MoPt2-type VPt2 (Immm), (001) face, slab thickness = 16.9 Å
functional: r2SCAN+rVV10
remark: doubtful: it includes the strain energy of another functional's geometry
surface energy: 2.80 J/m²

CuPt-ordered GaAlAs2 (R3m), (11-20) surface, 12.1 Å film
functional: DFT (PBEsol)
surface energy: 0.76 J/m²

tetragonal ZrSnO4 (I41/amd), (001) face, slab thickness = 6.9 Å
functional: DFT (PBE)
surface energy: 1.80 J/m²

Na3Li3Cl4I2 (P2/m), (110) surface, 10.4 Å film
functional: DFT (PBEsol)
surface energy: 0.31 J/m²